{"compound": "amorphous SiO2 with 4.1 OH per nm²", "system": "Mo(CO)6 adsorbed on a full inhibitor layer of butyl(dimethylamino)dimethylsilane (bound by SiMe2(nBu)(NMe2) + H* → SiC6H15* + C2H7N; 2.1 per nm²), less one molecule per cell,, 1.45 nm² cell, gas at 10 Pa", "method": "transition-state theory on ωB97M-V//r²SCAN+rVV10", "remark": "not checked against measurements; one patch of a glass that a learned potential made; the slab has a lower form; with estimated vibrations", "common logarithm of the fraction of sites occupied by the intact molecule at equilibrium at 250 °C, disregarding reactions": -7.6}